DFT results

| Compound | Space group | Case | Method | Remark | Result |
|---|---|---|---|---|---|
| gas-phase ion-pair formation e⁻ + V(OMe) → V⁺ + OCH3⁻ + e⁻ | - | - | B2GP-PLYP-D3(BJ)//ωB97X-D3(BJ) | not checked against measurements | thermochemical threshold Eth(0 K) 8.92 eV |
| H interstitial in amorphous In-Ga-Zn-O (In:Ga:Zn = 3:2:1) | - | Δμ = 0 relative to ½H2, EF = CBM, sample 3 with 174 atoms | HSE06 | a learned potential made the glass; the activation energy is too high, to judge by measurements | formation plus migration energy for long-range diffusion, from the lowest-energy site, charge state +1 0.22 eV |
| Σ49 (9-14)[11-2] symmetric tilt grain boundary in fcc Ir | - | - | PBEsol with spin–orbit coupling + Landauer transport | the same calculation in r2SCAN missed its lab check | AR 0.646 fΩ m²; mean reflection coefficient for electrons 55.8 %; specific Landauer conductance (per unit area) 0.8638 ×10¹⁵ S/m² |
| amorphous multicomponent oxide with In, Ga and Zn cations in a mole ratio of 4:2:3 | - | Ga atom (bonded to 4 O; 3.09 Å from the defect) at an O vacancy (charge 0; the missing O was bonded to 3 In and 1 Zn; nearest metals Zn at 1.8 Å, In at 2.1 Å, In at 2.6 Å, In at 2.7 Å and Ga at 3.1 Å) | HSE06 on r²SCAN geometries | such values missed their lab check; a learned potential made the glass | gallium-71 quadrupolar coupling C_Q 22.1 MHz |
| amorphous InGaZnO4 | - | Ga atom (bonded to 4 O; 1.62 Å from the defect) at an O vacancy (charge +2; the missing O was bonded to 2 Ga and 1 Zn; nearest metals Ga at 1.6 Å, Zn at 1.9 Å, Zn at 2.5 Å, Ga at 2.8 Å and Zn at 3.1 Å) | LAK on r²SCAN geometries | such values missed their lab check; a learned potential made the glass; includes a lasting rearrangement of the glass | gallium-71 quadrupolar coupling C_Q -15.2 MHz |
| HfO2 | #29 | V_O-V_O, minimum-energy configuration at every charge state | HSE06 | the pair may not be bound; not checked against measurements | lowest principal value of the force dipole tensor at defect charge q = +4, Fermi level at the top of the valence band (positive when it dilates the crystal) -5.7 eV; elastic dipole P_mid (intermediate eigenvalue, positive for outward expansion of the crystal), charge +4, EF = VBM -0.2 eV; P1 in the +4 charge state for EF = Ev (elastic dipole principal values ordered P1 ≥ P2 ≥ P3, positive for dilatation of the crystal) 7.1 eV |
| aqueous half-reaction [MoOCl2(OH)(H2O)2] + H⁺ + e⁻ ⇌ [MoOCl2(H2O)3] | - | - | ωB97M-V/SMD//B3LYP-D4 with no outer waters | this method missed its lab check; the method's mean absolute error on like measurements is 0.49 V | standard electrode potential relative to the standard hydrogen electrode (SHE) 0.09 V |
| alpha-Ta2C | #164 | crystal structure from r2SCAN | r²SCAN + Boltzmann transport with a constant mean free path | not checked against measurements | orbital MR (B ⊥ I, Bλ = 100 T nm, three-axis average) 1.8 %; orbital MR (B ⊥ I, Bλ = 1000 T nm, three-axis average) 75 %; longitudinal orbital MR (three-axis average, field × mean free path = 100 T nm) 1.2 %; longitudinal orbital MR (three-axis average, field × mean free path = 1000 T nm) 41 % |
| reaction MoHCp(CO)3* + H* → MoH(CO)3* + CpH* on Mo(110) | - | - | harmonic transition-state theory on r²SCAN+rVV10//rev-vdW-DF2 | the same calculation in rev-vdW-DF2 missed its lab check on barriers; only an estimate, as no saddle converged; further bonds break past the saddle | log10 of the forward reaction rate per site in s⁻¹ at unit coverages and 200 °C -23.0; log10 of the forward reaction rate per site in s⁻¹ at unit coverages and 300 °C -16.5; log10 of the forward reaction rate per site in s⁻¹ at unit coverages and 400 °C -12.0; common logarithm of the rate constant of the back reaction in s⁻¹ per site, at 300 °C and unit coverages -13.7 |
| Y/Ta-codoped ZrO2 in the antipolar Pbca phase, 6.25 cation% Y and 6.25 cation% Ta | - | lattice-matched to the polar phase's (001) plane under +2% biaxial strain, own minimum-energy orientation, cation disorder from a single Zr28Y2Ta2O64 SQS | r²SCAN+rVV10 | - | average QTAIM atomic charge of Y 2.25 e; average QTAIM atomic charge of Zr 2.69 e; average QTAIM atomic charge of Ta 3.04 e; average QTAIM atomic charge of O -1.34 e |
| a free-standing (100) film of 7 cation layers cut from polar orthorhombic (Pca21) Hf0.5Zr0.5O2 | - | polar axis c, Hf and Zr in alternate planes, bare | r²SCAN+rVV10 | not checked against measurements | specific surface energy (mean of both faces) 1.88 J m⁻²; E_rel (reference: bulk monoclinic P21/c) 465.6 meV per cation; bulk energy of the parent phase with respect to monoclinic P21/c bulk 38.7 meV per cation; vacuum level step across the film (positive-polarization side minus negative-polarization side) -0.24 eV |
| elementary step SiCl2OC(CH3)(CHC(CH3)(O))* → SiClOC(CH3)(CHC(CH3)(O))* + Cl* over the Co/Si-terminated CoSi(100) slab | - | - | rev-vdW-DF2 | this method missed its lab check | energy barrier for the surface reaction from the adsorbed initial state 0.33 eV |